DFT results

When tricarbonyl(trimethylenemethane)ruthenium adsorbed on a full inhibitor layer of (dimethylamino)trimethylsilane (bound by SiMe3(NMe2) → SiC5H14N* + ½ H2; 2.0 per nm²) on clean Mo(110) surface (1.54 nm² surface unit cell) is calculated with rev-vdW-DF2//r2SCAN+rVV10 (remark: not checked against measurements; it binds more strongly between the inhibitors; its electronic state is in doubt), the molecular ΔE_ads (negative for binding) is -0.23 eV. We ran optB88-vdW//r2SCAN+rVV10 on tricarbonyl(trimethylenemethane)ruthenium adsorbed on a full inhibitor layer of 1,2,4-triazole (bound by triazole + OH* → C2H2N3* + H2O; 3.4 per nm²), less one molecule per cell, on amorphous SiO2 surface bearing 4.1 OH groups per nm² (1.45 nm² surface unit cell) (remark: not checked against measurements; one patch of a glass that a learned potential made; the slab has a lower form) and found that its molecular ΔE_ads (negative for binding) is -0.85 eV. We ran rev-vdW-DF2//r2SCAN+rVV10 on H2O adsorbed on a full inhibitor layer of acetic acid (bound by AcOH → C2H3O2* + ½ H2; 6.7 per nm²) on clean Cu(111) surface (1.48 nm² surface unit cell) (remark: r2SCAN+rVV10 missed its lab check on layers' densities and losses; includes a rearrangement of the surface) and found that its molecular ΔE_ads (negative for binding) is -0.27 eV. When dichlorobis(cyclopentadienyl)hafnium adsorbed on a full inhibitor layer of (dimethylamino)trimethylsilane (bound by SiMe3(NMe2) → SiC5H14N* + ½ H2; 1.9 per nm²), less one molecule per cell, on bare Ru(0001) (1.57 nm² cell) is calculated with rev-vdW-DF2//r2SCAN+rVV10 (remark: not checked against measurements), the molecular ΔE_ads (negative for binding) is -1.45 eV. We ran HSE06-D3(BJ)//r2SCAN+rVV10 on MoO2Cl2 adsorbed on a full inhibitor layer of tris(dimethylamino)(methyl)silane (bound by SiMe(NMe2)3 + H* → SiC5H15N2* + C2H7N; 1.8 per nm²), less one molecule per cell, on amorphous Al2O3 with 7.2 OH per nm² (1.11 nm² cell) (remark: not checked against measurements; one patch of a glass that a learned potential made; the slab has a lower form) and found that its molecular ΔE_ads (negative for binding) is -1.54 eV. When bis(ethylcyclopentadienyl)ruthenium adsorbed on a full inhibitor layer of bis(dimethylamino)dimethylsilane (bound by SiMe2(NMe2)2 + H* → SiC4H12N* + C2H7N; 2.0 per nm²), less one molecule per cell, on amorphous TiO2 surface bearing 4.1 OH groups per nm² (1.46 nm² surface unit cell) is calculated with HSE06-D3(BJ)//r2SCAN+rVV10 (remark: not checked against measurements; one patch of a glass that a learned potential made), the molecular ΔE_ads (negative for binding) is -1.16 eV. We ran HSE06-D3(BJ)//r2SCAN+rVV10 on tricarbonyl(trimethylenemethane)ruthenium adsorbed on a full inhibitor layer of dichlorodimethylsilane (bound by SiMe2Cl2 + H* → SiC2H6Cl* + HCl; 2.6 per nm²), less one molecule per cell, on amorphous Si3N4 with 4.3 NH2 and 4.3 NH per nm² (1.16 nm² cell) (remark: not checked against measurements; one patch of a glass that a learned potential made; the slab has a lower form) and found that its molecular ΔE_ads (negative for binding) is -0.62 eV. When HfCl4 adsorbed on a full inhibitor layer of trichloro(propyl)silane (bound by Si(nPr)Cl3 → SiC3H7* + 3 Cl*; 1.3 per nm²), less one molecule per cell, on bare W(110) (1.48 nm² cell) is calculated with r2SCAN+rVV10 (remark: not checked against measurements), the molecular ΔE_ads (negative for binding) is -3.07 eV. When RuO4 adsorbed on a full inhibitor layer of pivalic acid (bound by tBuCOOH → C5H9O2* + ½ H2; 3.9 per nm²) on pristine TiN(100) (1.78 nm² surface unit cell) is calculated with optB88-vdW//r2SCAN+rVV10 (remark: not checked against measurements; its electronic state is in doubt; the adsorbed precursor is ionized, so this holds only at about one per cell; the reference layer relaxed to a lower form), the molecular ΔE_ads (negative for binding) is -1.06 eV. We ran r2SCAN+rVV10 on aniline adsorbed on Si(100)-(2×1) with Cl-Si-Si-Cl surface dimers (one Cl per dimer atom) (1.18 nm² surface unit cell) (remark: not checked against measurements) and found that its molecular ΔE_ads (negative for binding) is -0.39 eV. We ran optB88-vdW//r2SCAN+rVV10 on tetrakis(dimethylamido)hafnium adsorbed on a full inhibitor layer of acetic acid (bound by AcOH → C2H3O2* + ½ H2; 6.8 per nm²), less one molecule per cell, on bare Co(0001) (1.47 nm² cell) (remark: not checked against measurements; the inhibitors move aside, over an unknown barrier) and found that its molecular ΔE_ads (negative for binding) is -0.99 eV. When SiH2Cl2 adsorbed on Ge(100)-(2×1) with H-Ge-Ge-H surface dimers (one H per dimer atom) (1.28 nm² surface unit cell) is calculated with r2SCAN+rVV10 (remark: not checked against measurements), the molecular ΔE_ads (negative for binding) is -0.30 eV. We ran HSE06-D3(BJ)//r2SCAN+rVV10 on bis(ethylcyclopentadienyl)ruthenium adsorbed on a full inhibitor layer of ethanol (bound by EtOH + OH* → C2H5O* + H2O; 5.9 per nm²) on amorphous HfO2 with 6.7 OH per nm² (1.19 nm² cell) (remark: not checked against measurements; one patch of a glass that a learned potential made) and found that its molecular ΔE_ads (negative for binding) is -0.86 eV. When tetrakis(dimethylamido)hafnium adsorbed on a full inhibitor layer of butylphosphonic acid (bound by BuPO3H2 + OH* → PC4H10O3* + H2O; 4.5 per nm²) on hydroxylated monoclinic ZrO2(-111), with 4.5 bridging OH per nm² (1.33 nm² cell) is calculated with rev-vdW-DF2//r2SCAN+rVV10 (remark: not checked against measurements; the reference layer relaxed to a lower form), the molecular ΔE_ads (negative for binding) is -0.63 eV. We ran optB88-vdW//r2SCAN+rVV10 on tetrakis(dimethylamido)hafnium adsorbed on a full inhibitor layer of butylphosphonic acid (bound by BuPO3H2 + OH* → PC4H10O3* + H2O; 4.7 per nm²), less one molecule per cell, on amorphous Ta2O5 surface bearing 4.7 OH groups per nm² (1.27 nm² surface unit cell) (remark: not checked against measurements; one patch of a glass that a learned potential made; the reference layer relaxed to a lower form; the slab has a lower form) and found that its molecular ΔE_ads (negative for binding) is -1.20 eV. When MoO2Cl2 adsorbed on a full inhibitor layer of butanethiol (bound by BuSH + OH* → C4H9S* + H2O; 4.1 per nm²) on a-WO3 surface (4.1 OH nm⁻²) representing the native oxide of tungsten (1.46 nm² surface unit cell) is calculated with r2SCAN+rVV10 (remark: not checked against measurements; one patch of a glass that a learned potential made), the molecular ΔE_ads (negative for binding) is -0.80 eV. We ran optB88-vdW//r2SCAN+rVV10 on MoCl5 adsorbed on clean Ta(110) surface (1.23 nm² surface unit cell) (remark: not checked against measurements; a lower, reacted state exists) and found that its molecular ΔE_ads (negative for binding) is -7.56 eV.